First-principles data

compound & space group & case & theory & remark & result \\
\hline
Ba$_2$Cu$_2$O$_3$ & #12 & valence-band holes & HSE06 + SOC & - & 900 K Seebeck coefficient when doped to 1e+18 carriers per cubic centimeter 874 uV/K; 900 K Seebeck coefficient when doped to 1e+19 carriers per cubic centimeter 676 uV/K; 900 K Seebeck coefficient when doped to 1e+20 carriers per cubic centimeter 478 uV/K; 900 K Seebeck coefficient when doped to 1e+21 carriers per cubic centimeter 279 uV/K \\
ordered ZnSe$_{0.2}$S$_{0.8}$ & #119 & valence-band holes & r²SCAN + SOC & - & 900 K Seebeck coefficient when doped to 1e+18 carriers per cubic centimeter 720 uV/K; 900 K Seebeck coefficient when doped to 1e+19 carriers per cubic centimeter 523 uV/K; 900 K Seebeck coefficient when doped to 1e+20 carriers per cubic centimeter 329 uV/K; 900 K Seebeck coefficient when doped to 1e+21 carriers per cubic centimeter 156 uV/K \\
CdO & R3m & holes & r²SCAN + SOC & The undoped crystal's own electrons and holes change the coefficient by 10 μV/K or more up to 10¹⁹ per cm³ at 300 K, up to 10²⁰ at 600 K and up to 10²⁰ at 900 K, and the second set's often at heavier doping and lower temperature too. Those values, of which some even have their sign reversed, hang on the gap, and on giving electrons and holes the same relaxation time. r2SCAN usually makes a gap too narrow. HSE06 gives these bands a gap of 1.05 eV & 900 K Seebeck coefficient when doped to 1e+18 carriers per cubic centimeter -96 uV/K; 900 K Seebeck coefficient when doped to 1e+19 carriers per cubic centimeter -81 uV/K; 900 K Seebeck coefficient when doped to 1e+20 carriers per cubic centimeter 156 uV/K; 900 K Seebeck coefficient when doped to 1e+21 carriers per cubic centimeter 209 uV/K \\
Y$_3$BiO$_7$ & #63 & free carriers (electrons) & HSE06 + SOC & - & 900 K Seebeck coefficient when doped to 1e+18 carriers per cubic centimeter -589 uV/K; 900 K Seebeck coefficient when doped to 1e+19 carriers per cubic centimeter -392 uV/K; 900 K Seebeck coefficient when doped to 1e+20 carriers per cubic centimeter -204 uV/K; 900 K Seebeck coefficient when doped to 1e+21 carriers per cubic centimeter -63 uV/K \\
Pb$_3$ZrTi$_2$O$_9$ & #25 & valence-band holes & r²SCAN + SOC & - & 900 K Seebeck coefficient when doped to 1e+18 carriers per cubic centimeter 640 uV/K; 900 K Seebeck coefficient when doped to 1e+19 carriers per cubic centimeter 442 uV/K; 900 K Seebeck coefficient when doped to 1e+20 carriers per cubic centimeter 249 uV/K; 900 K Seebeck coefficient when doped to 1e+21 carriers per cubic centimeter 88 uV/K \\
LiSr$_2$Ge$_3$ & #69 & valence-band holes & r²SCAN + SOC & The undoped crystal's own electrons and holes change the coefficient by 10 μV/K or more up to 10²⁰ per cm³ at 300 K, up to 10²¹ at 600 K and up to 10²¹ at 900 K, and the second set's often at heavier doping and lower temperature too. Those values, of which some even have their sign reversed, hang on the overlap, and on giving electrons and holes the same relaxation time. r2SCAN can close a real gap. HSE06 gives these bands no gap & 900 K Seebeck coefficient when doped to 1e+18 carriers per cubic centimeter -28 uV/K; 900 K Seebeck coefficient when doped to 1e+19 carriers per cubic centimeter -28 uV/K; 900 K Seebeck coefficient when doped to 1e+20 carriers per cubic centimeter -24 uV/K; 900 K Seebeck coefficient when doped to 1e+21 carriers per cubic centimeter 11 uV/K \\
orthorhombic LiTiO(PO$_4$) & - & valence-band holes & r²SCAN + SOC & - & 900 K Seebeck coefficient when doped to 1e+18 carriers per cubic centimeter 798 uV/K; 900 K Seebeck coefficient when doped to 1e+19 carriers per cubic centimeter 600 uV/K; 900 K Seebeck coefficient when doped to 1e+20 carriers per cubic centimeter 401 uV/K; 900 K Seebeck coefficient when doped to 1e+21 carriers per cubic centimeter 204 uV/K \\
La$_3$Y$_{13}$O$_{24}$ & #5 & free carriers (electrons) & HSE06 + SOC & - & 900 K Seebeck coefficient when doped to 1e+18 carriers per cubic centimeter -564 uV/K; 900 K Seebeck coefficient when doped to 1e+19 carriers per cubic centimeter -366 uV/K; 900 K Seebeck coefficient when doped to 1e+20 carriers per cubic centimeter -179 uV/K; 900 K Seebeck coefficient when doped to 1e+21 carriers per cubic centimeter -21 uV/K \\
Li4WO5 & P-1 & holes & r²SCAN + SOC & - & 900 K Seebeck coefficient when doped to 1e+18 carriers per cubic centimeter 862 uV/K; 900 K Seebeck coefficient when doped to 1e+19 carriers per cubic centimeter 664 uV/K; 900 K Seebeck coefficient when doped to 1e+20 carriers per cubic centimeter 466 uV/K; 900 K Seebeck coefficient when doped to 1e+21 carriers per cubic centimeter 268 uV/K \\
Ag$_3$Hg$_2$In$_3$Te$_8$ & #81 & free carriers (electrons) & r²SCAN + SOC & The undoped crystal's own electrons and holes change the coefficient by 10 μV/K or more up to 10¹⁸ per cm³ at 600 K and up to 10¹⁹ at 900 K, and the second set's often at heavier doping and lower temperature too. Those values hang on the gap, and on giving electrons and holes the same relaxation time. r2SCAN usually makes a gap too narrow. HSE06 gives these bands a gap of 0.48 eV & 900 K Seebeck coefficient when doped to 1e+18 carriers per cubic centimeter -99 uV/K; 900 K Seebeck coefficient when doped to 1e+19 carriers per cubic centimeter -126 uV/K \\
black ZnP$_2$ & - & free carriers (electrons) & r²SCAN + SOC & The undoped crystal's own electrons and holes change the coefficient by 10 μV/K or more up to 10¹⁸ per cm³ at 900 K, and the second set's often at heavier doping and lower temperature too. Those values hang on the gap, and on giving electrons and holes the same relaxation time. r2SCAN usually makes a gap too narrow. HSE06 gives these bands a gap of 1.45 eV & 900 K Seebeck coefficient when doped to 1e+18 carriers per cubic centimeter -546 uV/K; 900 K Seebeck coefficient when doped to 1e+19 carriers per cubic centimeter -476 uV/K; 900 K Seebeck coefficient when doped to 1e+20 carriers per cubic centimeter -285 uV/K; 900 K Seebeck coefficient when doped to 1e+21 carriers per cubic centimeter -105 uV/K \\
In$_4$GeSb$_2$Te & #121 & valence-band holes & HSE06 + SOC & - & 900 K Seebeck coefficient when doped to 1e+18 carriers per cubic centimeter -75 uV/K; 900 K Seebeck coefficient when doped to 1e+19 carriers per cubic centimeter 274 uV/K; 900 K Seebeck coefficient when doped to 1e+20 carriers per cubic centimeter 198 uV/K; 900 K Seebeck coefficient when doped to 1e+21 carriers per cubic centimeter 82 uV/K \\
Cd4SeS3 & R3m & electrons & HSE06 + SOC & - & 900 K Seebeck coefficient when doped to 1e+18 carriers per cubic centimeter -404 uV/K; 900 K Seebeck coefficient when doped to 1e+19 carriers per cubic centimeter -215 uV/K; 900 K Seebeck coefficient when doped to 1e+20 carriers per cubic centimeter -77 uV/K \\
Bi$_4$V$_2$O$_{11}$ & #8 & valence-band holes & r²SCAN + SOC & - & 900 K Seebeck coefficient when doped to 1e+18 carriers per cubic centimeter 734 uV/K; 900 K Seebeck coefficient when doped to 1e+19 carriers per cubic centimeter 536 uV/K; 900 K Seebeck coefficient when doped to 1e+20 carriers per cubic centimeter 338 uV/K; 900 K Seebeck coefficient when doped to 1e+21 carriers per cubic centimeter 145 uV/K \\
Ag$_2$CdSiO$_4$ & #82 & valence-band holes & HSE06 + SOC & - & 900 K Seebeck coefficient when doped to 1e+18 carriers per cubic centimeter 664 uV/K; 900 K Seebeck coefficient when doped to 1e+19 carriers per cubic centimeter 471 uV/K; 900 K Seebeck coefficient when doped to 1e+20 carriers per cubic centimeter 277 uV/K; 900 K Seebeck coefficient when doped to 1e+21 carriers per cubic centimeter 113 uV/K \\
YCu$_3$S$_3$ & #162 & valence-band holes & HSE06 + SOC & - & 900 K Seebeck coefficient when doped to 1e+18 carriers per cubic centimeter 693 uV/K; 900 K Seebeck coefficient when doped to 1e+19 carriers per cubic centimeter 495 uV/K; 900 K Seebeck coefficient when doped to 1e+20 carriers per cubic centimeter 304 uV/K; 900 K Seebeck coefficient when doped to 1e+21 carriers per cubic centimeter 140 uV/K \\
Hg$_2$Ge$_2$As$_3$P & #5 & valence-band holes & r²SCAN + SOC & The undoped crystal's own electrons and holes change the coefficient by 10 μV/K or more up to 10¹⁹ per cm³ at 300 K, up to 10¹⁹ at 600 K and up to 10²⁰ at 900 K, and the second set's often at heavier doping and lower temperature too. Those values, of which some even have their sign reversed, hang on the gap, and on giving electrons and holes the same relaxation time. r2SCAN usually makes a gap too narrow. HSE06 gives these bands a gap of 0.04 eV & 900 K Seebeck coefficient when doped to 1e+18 carriers per cubic centimeter -36 uV/K; 900 K Seebeck coefficient when doped to 1e+19 carriers per cubic centimeter 30 uV/K; 900 K Seebeck coefficient when doped to 1e+20 carriers per cubic centimeter 193 uV/K; 900 K Seebeck coefficient when doped to 1e+21 carriers per cubic centimeter 102 uV/K \\
Al$_6$Ge$_5$ & #167 & valence-band holes & r²SCAN + SOC & The undoped crystal's own electrons and holes change the coefficient by 10 μV/K or more up to 10¹⁸ per cm³ at 600 K and up to 10¹⁹ at 900 K, and the second set's often at heavier doping and lower temperature too. Those values, of which some even have their sign reversed, hang on the gap, and on giving electrons and holes the same relaxation time. r2SCAN usually makes a gap too narrow. HSE06 gives these bands a gap of 0.78 eV & 900 K Seebeck coefficient when doped to 1e+18 carriers per cubic centimeter -42 uV/K; 900 K Seebeck coefficient when doped to 1e+19 carriers per cubic centimeter 327 uV/K; 900 K Seebeck coefficient when doped to 1e+20 carriers per cubic centimeter 277 uV/K; 900 K Seebeck coefficient when doped to 1e+21 carriers per cubic centimeter 146 uV/K \\
AgCu$_2$TaSe$_4$ & #111 & free carriers (electrons) & r²SCAN + SOC & - & 900 K Seebeck coefficient when doped to 1e+18 carriers per cubic centimeter -725 uV/K; 900 K Seebeck coefficient when doped to 1e+19 carriers per cubic centimeter -527 uV/K; 900 K Seebeck coefficient when doped to 1e+20 carriers per cubic centimeter -332 uV/K; 900 K Seebeck coefficient when doped to 1e+21 carriers per cubic centimeter -148 uV/K \\
ScNiP & #62 & valence-band holes & HSE06 + SOC & - & 900 K Seebeck coefficient when doped to 1e+18 carriers per cubic centimeter -20 uV/K; 900 K Seebeck coefficient when doped to 1e+19 carriers per cubic centimeter -16 uV/K; 900 K Seebeck coefficient when doped to 1e+20 carriers per cubic centimeter 20 uV/K; 900 K Seebeck coefficient when doped to 1e+21 carriers per cubic centimeter 59 uV/K \\
YSF & P63/mmc & holes & HSE06 + SOC & - & 900 K Seebeck coefficient when doped to 1e+18 carriers per cubic centimeter 688 uV/K; 900 K Seebeck coefficient when doped to 1e+19 carriers per cubic centimeter 490 uV/K; 900 K Seebeck coefficient when doped to 1e+20 carriers per cubic centimeter 296 uV/K; 900 K Seebeck coefficient when doped to 1e+21 carriers per cubic centimeter 120 uV/K \\
Na$_2$PdH$_4$ & #139 & valence-band holes & r²SCAN + SOC & - & 900 K Seebeck coefficient when doped to 1e+18 carriers per cubic centimeter 796 uV/K; 900 K Seebeck coefficient when doped to 1e+19 carriers per cubic centimeter 597 uV/K; 900 K Seebeck coefficient when doped to 1e+20 carriers per cubic centimeter 399 uV/K; 900 K Seebeck coefficient when doped to 1e+21 carriers per cubic centimeter 204 uV/K \\
Ba$_2$DyBiO$_6$ & #225 & free carriers (electrons) & hybrid DFT (HSE06) & - & 900 K Seebeck coefficient when doped to 1e+18 carriers per cubic centimeter -634 uV/K; 900 K Seebeck coefficient when doped to 1e+19 carriers per cubic centimeter -436 uV/K; 900 K Seebeck coefficient when doped to 1e+20 carriers per cubic centimeter -248 uV/K; 900 K Seebeck coefficient when doped to 1e+21 carriers per cubic centimeter -94 uV/K \\
Ca$_4$ZnO$_5$ & #79 & valence-band holes & HSE06 + SOC & - & 900 K Seebeck coefficient when doped to 1e+18 carriers per cubic centimeter 877 uV/K; 900 K Seebeck coefficient when doped to 1e+19 carriers per cubic centimeter 679 uV/K; 900 K Seebeck coefficient when doped to 1e+20 carriers per cubic centimeter 481 uV/K; 900 K Seebeck coefficient when doped to 1e+21 carriers per cubic centimeter 282 uV/K \\